First-principles data

FePd3Pt5 in Imm2, FM; optB86b-vdW; near-Fermi-level density of states (DOS, window half-width ≈ 0.4 eV): 1.078 states/eV per atom; spin polarisation in the vicinity of the Fermi level: -8.52 %; largest atomic spin magnetic moment: 3.242 Bohr magnetons
Rb3CsAg2Bi2 in Pm; r2SCAN; Debye temperature derived from elastic moduli: 104.7 K
InGa6P4Sb3 in Cm, [010] axis strained uniaxially by +0.5%; PBEsol; mean atomic volume: 24 Å^3/atom
PdAg2Se in Cmcm, (001) in-plane biaxial strain of -0.75%; HSE06; near-Fermi-level density of states (DOS, window half-width ≈ 0.2 eV): 0.098 states/eV per atom
PbSn2MgS4 in P2/m; PET-OMAD-S (machine-learned potential); ΔHf: -0.7 eV per atom
TaVSSe3 in P3m1; LDA (VWN); net magnetization: 0.0 μB/atom
Ti4AgAl5 in P4/mmm; LDA+SOC; near-Fermi-level density of states (DOS, window half-width ≈ 0.2 eV): 0.765 states/eV per atom
rhombohedral BiAlO3 in R3c, (11-20) in-plane biaxial strain of +1%; PBEsol; mean atomic volume: 11 Å^3/atom
In3Al2N2As3 in R3m, (0001) in-plane biaxial strain of +1.2%; r2SCAN; a-axis lattice constant: 3.919 Å; c-axis lattice parameter: 47.36 Å; density ρ: 5.150 g/cc; average nearest-neighbour interatomic distance: 2.262 Å; shortest In–X distance (X in the first shell): 2.155 Å; longest In bond length in the first coordination shell: 2.597 Å
MnFeCo3PtNi2 in P2/m, +3.6% biaxial strain in the (001) plane; HSE12; net magnetization: 1.9 μB/atom
PtZn7Ag in Fmm2; PBEsol; mean atomic volume: 14 Å^3/atom
MgPbSn2Se4 in P2/m, shear strain of +1.8% between the [100] and [010] directions; PBEsol; strain energy: 0.718 meV atom⁻¹; shear component of the stress tensor: 0.501 GPa
PbMgSeTe in Pmn21; SCAN; average electron effective mass: 0.28 m_0
B2 RuAl in Pm-3m, +1.6% biaxial strain in the (110) plane; HISS+SOC; near-Fermi-level density of states (DOS, window half-width ≈ 0.2 eV): 0.566 states/eV per atom; ⟨vF⟩: 6.822 10⁵ m/s; strain energy: 8.631 meV atom⁻¹; half-trace of the in-plane stress tensor (compression negative): 6.516 GPa
RuCu3Ti5 in I-4m2; PET-OMat-S (machine-learned potential); mean atomic volume: 17 Å^3/atom
Ba2UMnS6 in Fm-3m; PBEsol+U; net magnetization: 0.5 μB/atom